Simulation summary

the Zn2AuTi (110) surface [F-43m, #216] (11.0 Å thin film) was studied in rev-vdW-DF2, where its density of states within about 0.2 eV of the Fermi level equals 0.486 states/eV per atom.